Calculated properties

Crystal & Symmetry & Case & Method & Isotropic surface stress f (tensile positive) [N/m] \\
\hline
monoclinic CH3CoNa3O7P2(100) slab & #11 & O (out of PO) termination above 2 H, C, P (out of PO) and Na & r2SCAN+rVV10 & -0.2 \\
EuCuOSe & P4/nmm & (001) surface, ending in half a plane of Cu over Se & r²SCAN & -0.8 \\